the gas-phase dissociation SiH3CH2SiH2Me → SiH3CHSiH2CH3 + H (parent molecule: 1,3-disilabutane) was studied in CCSD(T)//ωB97X-D3(BJ) (remark: not checked against measurements), where its bond dissociation energy (BDE) at 0 K equals 4.19 eV. Within B2GP-PLYP-D3(BJ)//ωB97X-D3(BJ), the gas-phase dissociation SiH2FBr → SiH2F + Br (remark: not checked against measurements) is found to have a bond dissociation energy (BDE) at 0 K of 4.08 eV. the gas-phase dissociation Ti(NMe2)(OH)3 → Ti(OH)3 + NMe2 was studied in ωB97M-V//ωB97X-D3(BJ) (remark: not checked against measurements), where its bond dissociation energy (BDE) at 0 K equals 2.85 eV. Within CCSD(T)//ωB97X-D3(BJ), the gas-phase dissociation SnH(OMe)2 → SnH(OMe) + OCH3 (remark: not checked against measurements) is found to have a bond dissociation energy (BDE) at 0 K of 1.80 eV. Within r2SCAN-D4//ωB97X-D3(BJ), the gas-phase dissociation Ta(allyl)Cl4 → Ta(allyl)Cl3 + Cl (remark: not checked against measurements) is found to have a bond dissociation energy (BDE) at 0 K of 3.39 eV. Within PBE0-D3(BJ)//ωB97X-D3(BJ), the loss of one Pb atom from Pb(OH) to give OH in the gas phase (remark: not checked against measurements; an atom's spin-orbit lowering may be too small) is found to have a bond dissociation energy (BDE) at 0 K of 2.77 eV. YCl2(NCO) → YCl2 + NCO (gas phase) was studied in CCSD(T)//ωB97X-D3(BJ) (remark: not checked against measurements), where its bond dissociation energy (BDE) at 0 K equals 5.36 eV. the reaction MoOCl4(g) → MoOCl3(g) + Cl(g) was studied in ωB97M-V//ωB97X-D3(BJ) (remark: not checked against measurements), where its bond dissociation energy (BDE) at 0 K equals 1.83 eV. Within ωB97M-V//ωB97X-D3(BJ), the gas-phase dissociation NH2Br → NHBr + H (remark: not checked against measurements) is found to have a bond dissociation energy (BDE) at 0 K of 3.97 eV. the reaction SiO2(g) → SiO(g) + O(g) was studied in CCSD(T)//ωB97X-D3(BJ) (remark: not checked against measurements), where its bond dissociation energy (BDE) at 0 K equals 4.34 eV. Within ωB97M-V//ωB97X-D3(BJ), the loss of one Co atom from Co(O2CH) to give O2CH in the gas phase (remark: not checked against measurements) is found to have a bond dissociation energy (BDE) at 0 K of 4.19 eV. the gas-phase dissociation ZnH(OEt) → Zn(OEt) + H was studied in ωB97M-V//ωB97X-D3(BJ) (remark: not checked against measurements), where its bond dissociation energy (BDE) at 0 K equals 3.49 eV. the reaction TeH(CF3)(g) → Te(CF3)(g) + H(g) was studied in CCSD(T)//ωB97X-D3(BJ) (remark: not checked against measurements), where its bond dissociation energy (BDE) at 0 K equals 2.74 eV. TeO2(OH) → TeO2 + OH (gas phase) was studied in PBE0-D3(BJ)//ωB97X-D3(BJ) (remark: not checked against measurements), where its bond dissociation energy (BDE) at 0 K equals 1.67 eV. the gas-phase dissociation Hdmap → (CH3)2NCH2C(CH3)OH + H (parent molecule: 1-dimethylamino-2-propanol) was studied in r2SCAN-D4//ωB97X-D3(BJ) (remark: not checked against measurements), where its bond dissociation energy (BDE) at 0 K equals 3.62 eV. the reaction AsFCl(g) → AsCl(g) + F(g) was studied in CCSD(T)//ωB97X-D3(BJ) (remark: not checked against measurements), where its bond dissociation energy (BDE) at 0 K equals 4.33 eV. the loss of one Al atom from Al(PH3) to give PH3 in the gas phase was studied in r2SCAN-D4//ωB97X-D3(BJ) (remark: not checked against measurements), where its bond dissociation energy (BDE) at 0 K equals 0.46 eV. the gas-phase dissociation WF5(OtBu) → WF4(OtBu) + F was studied in PBE0-D3(BJ)//ωB97X-D3(BJ) (remark: not checked against measurements), where its bond dissociation energy (BDE) at 0 K equals 5.01 eV. Within B2GP-PLYP-D3(BJ)//ωB97X-D3(BJ), the gas-phase dissociation GeMe2I2 → GeMe2I + I (remark: not checked against measurements) is found to have a bond dissociation energy (BDE) at 0 K of 2.95 eV. Within CCSD(T)//ωB97X-D3(BJ), the gas-phase dissociation SiMe2(SH) → SiMe(SH) + CH3 (remark: not checked against measurements) is found to have a bond dissociation energy (BDE) at 0 K of 2.18 eV. the reaction IrF2(NH2)(g) → IrF(NH2)(g) + F(g) was studied in CCSD(T)//ωB97X-D3(BJ) (remark: not checked against measurements; a ground state's spin is unsure), where its bond dissociation energy (BDE) at 0 K equals 3.74 eV. the reaction SO2Br(g) → SOBr(g) + O(g) was studied in CCSD(T)//ωB97X-D3(BJ) (remark: not checked against measurements), where its bond dissociation energy (BDE) at 0 K equals 3.70 eV. the gas-phase dissociation GaCl3(OMe2) → GaCl3 + Me2O was studied in ωB97M-V//ωB97X-D3(BJ) (remark: not checked against measurements), where its bond dissociation energy (BDE) at 0 K equals 1.06 eV. Within ωB97M-V//ωB97X-D3(BJ), the gas-phase dissociation Ti(iPr)(OMe)3 → Ti(iPr)(OMe)2 + OCH3 (remark: not checked against measurements) is found to have a bond dissociation energy (BDE) at 0 K of 4.30 eV.